Computed values

When the reaction B-O + HF → B-F + H-O of one molecule with one B-O bond in Si$_{30}$B$_8$O$_{72}$ glass (a borosilicate with cation ratio B:Si = 4:15) (at one 1.37 Å bond picked for a low transition state, with the attacked B bonded to 3 O, and the leaving O to 1 B and 1 Si at an angle of 125° to the bond, with the molecule beside it, before it reacts) is calculated with r2SCAN+rVV10 (remark: the glass is a bond-switching model), the distance from the attacked B to the leaving O is 1.37 Å, the distance from the attacked B to the molecule's F is 3.05 Å, the distance from the molecule's F to the transferred H is 0.95 Å and the distance from the leaving O to the transferred H is 3.12 Å.